DFT results

K2SrSnTe4 (space group I-42m) | DFT (PBEsol) | directionally averaged hole effective mass (harmonic mean) 0.857 m_0 | Voigt–Reuss–Hill shear modulus 4.46 GPa | VRH Young's modulus 12.38 GPa | elastic stiffness coefficient c11 32.17 GPa | elastic stiffness coefficient c12 6.06 GPa
CaAgSbO4 (space group I-4) | PBEsol+D3(BJ) | directionally averaged hole effective mass (harmonic mean) 5.370 m_0
ordered Ba0.25Ca0.75Te (space group Cmmm) | r2SCAN+rVV10 | directionally averaged hole effective mass (harmonic mean) 0.360 m_0
cesium hexafluorogermanate (space group Fm-3m) | GLLB-SC (remark: doubtful) | directionally averaged hole effective mass (harmonic mean) 3.887 m_0
PbLiBr3 (space group P2_1/m) | DFT (PBEsol) | directionally averaged hole effective mass (harmonic mean) 2.055 m_0 | Voigt–Reuss–Hill shear modulus 4.08 GPa | VRH Young's modulus 10.71 GPa | largest normal-mode wavenumber at the simulation cell's Brillouin-zone center 338.1 cm^-1 | ν (Hill average) 0.313 | longitudinal sound velocity vl (polycrystalline) 1.777 km s⁻¹
Na2K2SSe (space group P4mm) | DFT (PBEsol) (remark: doubtful) | directionally averaged hole effective mass (harmonic mean) 1.366 m_0
ordered MgS0.75Te0.25 (space group Cm) | DFT (PBEsol) (remark: doubtful) | directionally averaged hole effective mass (harmonic mean) 0.610 m_0
H4SnNI3 (space group R3) | GAM | directionally averaged hole effective mass (harmonic mean) 0.870 m_0 | Voigt–Reuss–Hill shear modulus 2.40 GPa | VRH Young's modulus 6.60 GPa | elastic stiffness coefficient c11 15.21 GPa | elastic stiffness coefficient c12 8.99 GPa
ZnSc2O4 (space group R3m) | DFT (PBEsol) | directionally averaged hole effective mass (harmonic mean) 1.032 m_0 | Voigt–Reuss–Hill shear modulus 57.82 GPa | VRH Young's modulus 155.1 GPa | elastic stiffness coefficient c11 265.4 GPa | elastic stiffness coefficient c12 161.4 GPa
InIrTaLi (space group F-43m) | DFT (PBEsol) | directionally averaged hole effective mass (harmonic mean) 0.317 m_0 | Voigt–Reuss–Hill shear modulus 82.39 GPa | VRH Young's modulus 214.3 GPa | elastic stiffness coefficient c11 247.0 GPa | elastic stiffness coefficient c12 144.9 GPa
BiTl2Ag3O6 (space group C2/m) | BLYP | directionally averaged hole effective mass (harmonic mean) 2.322 m_0
Y4Se3OF4 (space group I4mm) | DFT (PBEsol) | directionally averaged hole effective mass (harmonic mean) 0.570 m_0 | largest normal-mode wavenumber at the simulation cell's Brillouin-zone center 608.0 cm^-1
AuYNa2I5Br (space group P1) | DFT (PBEsol) | directionally averaged hole effective mass (harmonic mean) 0.719 m_0 | Voigt–Reuss–Hill shear modulus 4.06 GPa | VRH Young's modulus 10.98 GPa | ν (Hill average) 0.351 | longitudinal sound velocity vl (polycrystalline) 1.923 km s⁻¹
Al4InP3As2 (space group I-4m2) | DFT (PBEsol) | directionally averaged hole effective mass (harmonic mean) 0.294 m_0 | Voigt–Reuss–Hill shear modulus 39.24 GPa | VRH Young's modulus 100.7 GPa | elastic stiffness coefficient c11 138.7 GPa | elastic stiffness coefficient c12 34.64 GPa
BeNaAs (space group P4/nmm) | HLE17 | directionally averaged hole effective mass (harmonic mean) 0.361 m_0
BaLi2Na2P2 (space group R-3m) | AK13 (remark: doubtful) | directionally averaged hole effective mass (harmonic mean) 0.876 m_0
B5P2As2Sb (space group Imm2) | DFT (PBEsol) (remark: doubtful) | directionally averaged hole effective mass (harmonic mean) 0.324 m_0
Rb2MgI4 (space group I4/mmm) | BLYP | directionally averaged hole effective mass (harmonic mean) 1.676 m_0 | Voigt–Reuss–Hill shear modulus 4.36 GPa | VRH Young's modulus 11.37 GPa | elastic stiffness coefficient c11 15.67 GPa | elastic stiffness coefficient c12 4.24 GPa
InZnAsSe (space group R3m) | PBEsol+D3 (remark: doubtful: the gap is so narrow that the bands may be inverted) | directionally averaged hole effective mass (harmonic mean) 0.075 m_0
TlCaSeI (space group R3m) | LDA (VWN) | directionally averaged hole effective mass (harmonic mean) 0.439 m_0
NbTaAu2Ag4S8 (space group P-4m2) | r2SCAN-L | directionally averaged hole effective mass (harmonic mean) 0.736 m_0 | energy of mixing ΔE_mix (reference states: Ag6TaNbS8 and Au6TaNbS8, both in space group P-4m2) 0.235 meV per atom
CdCaCs2P2 (space group P-4m2) | mBJ (remark: doubtful) | directionally averaged hole effective mass (harmonic mean) 1.182 m_0
Ba5AsP7 (space group Cm) | r2SCAN meta-GGA | directionally averaged hole effective mass (harmonic mean) 0.810 m_0
CuGaS2 (space group R-3m) | SCAN | directionally averaged hole effective mass (harmonic mean) 0.649 m_0; vs lab value: CuGaS2 (phase not stated): hole mass 0.69 m_e (average)